Within r²SCAN+U+rVV10 shifted to the HSE06 gap, Li2CaMnCl8 in P-1, no. 2 is found to have a long-wavelength index of refraction of 2.00, an ε_inf of 4.02, an optical constant n at 589 nm of 2.19, a double refraction at long wavelengths of 0.052, a 589 nm birefringence of 0.207 and a direct absorption onset at α = 1 μm⁻¹ of 1.72 eV.

Within r²SCAN+rVV10 shifted to the HSE06 gap, IrClF4 in P21, no. 4 is found to have a long-wavelength index of refraction of 2.04, an ε_inf of 4.15, an optical constant n at 589 nm of 2.12, a double refraction at long wavelengths of 0.216, a 589 nm birefringence of 0.252 and a direct absorption onset at α = 1 μm⁻¹ of 1.64 eV.

Within r²SCAN+rVV10 shifted to the HSE06 gap, CsKVS3 in C2/m, no. 12 is found to have a long-wavelength index of refraction of 2.12, an ε_inf of 4.47, an optical constant n at 589 nm of 2.34, a double refraction at long wavelengths of 0.308, a 589 nm birefringence of 0.569 and a direct absorption onset at α = 1 μm⁻¹ of 2.14 eV.

NaEuSiO4 in Pnma, no. 62 was studied in r²SCAN shifted to the HSE06 gap, where its long-wavelength index of refraction equals 1.70, its ε_inf equals 2.88, its optical constant n at 589 nm equals 1.73, its double refraction at long wavelengths equals 0.069, its 589 nm birefringence equals 0.081 and its Abbe number equals 23.